Simulation summary

With PBE0@PBE, we obtain for GeSiO4 (100) in Cmmm, #65 (9.2 Å film) a calculated smallest direct gap of 5.414 eV.
Calculations on a Lu_La center in La2Mg17 in R-3m, #166 (1 in 4) with DFT-r2SCAN yield a density of states within about 0.4 eV of the Fermi level of 0.419 states/eV per atom.
Calculations on cubic boron monoarsenide (110) in F-43m, #216 (10.2 Å film) with r²SCAN+D3(BJ) yield an electron affinity of 4.68 eV.
Calculations on the (11-20) surface of SnGe5 in P3m1 (4.2 Å film, hydrogen-capped) with DFT-PBE yield a distance between the film's outermost nuclei other than H of 2.204 Å and a shortest distance between two atoms other than H of 2.459 Å.